Within r2SCAN+U, Fe5 O14 Sr5 (Pmmm) is found to have a compression modulus of 151 GPa.
La1 Na3 S3 (R-3) was studied in r2SCAN+rVV10, where its energy above the convex hull equals 64 meV/atom, its cohesive energy of the solid equals 4.11 eV atom⁻¹ and its ρ equals 2.83 g/cm^3.
Within r2SCAN+U, O30 Ti19 (P1) is found to have a spacing between the uppermost valence band and the next one of like spin of 0.04 eV.
Ca2 La1 Mn3 O9 (Pnma) was studied in r2SCAN+U, where its volume equals 10.9 Å^3/atom.
C14H20ClN (P21) was studied in r2SCAN+rVV10, where its minimum H–N interatomic distance equals 1.05 Å, its minimum C–H interatomic distance equals 1.08 Å, its smallest carbon–carbon separation d_min equals 1.39 Å and its minimum H–Cl interatomic distance equals 2.07 Å.
Within hybrid DFT (HSE06), Ag4Zn6F19 (C2) is found to have a magnitude of the largest Ag magnetic moment within atomic spheres of 0.53 μ_B and a magnitude of the largest F magnetic moment within atomic spheres of 0.21 μ_B.
Within DFT (r2SCAN), Ni4 P16 W1 (C2/c) is found to have a C11 of 283 GPa, a C12 of 78.3 GPa, a C13 of 72.0 GPa, a C22 of 237 GPa, a C23 of 81.4 GPa and a C33 of 274 GPa.
Within DFT (r2SCAN), Ca1 Ga1 Pd1 (Pnma) is found to have a calculated energy gap of 0.00 eV.
Within DFT (r2SCAN), Au1 Ga1 Y1 (Pnma) is found to have a DOS(EF) (with SOC) of 0.39 per eV per atom.
Cl8 K1 Pa1 Rb2 (P2/m) was studied in r2SCAN+rVV10, where its size of the K NMR quadrupolar coupling CQ equals 4.44 MHz and its highest nuclear quadrupole resonance frequency of potassium equals 2.27 MHz.
Within DFT (r2SCAN), Co1 Rh1 (P-6m2) is found to have a minimum Co–Rh interatomic distance of 2.58 Å.
Within r2SCAN+rVV10, As1 S2 (P-1) is found to have a bulk modulus divided by modulus of rigidity of 1.38, a longitudinal sound velocity vL of 3.09 km/s, a shear wave velocity of 1.88 km/s, an average acoustic velocity of 2.07 km/s, a θ_Debye of 214 K and a lower limit of lattice thermal conductivity of 0.46 W m⁻¹ K⁻¹.